CaZr(SO4)3 (space group R3c) by DFT (r2SCAN) → αh 12.8, averaged LO-phonon energy ELO 72 meV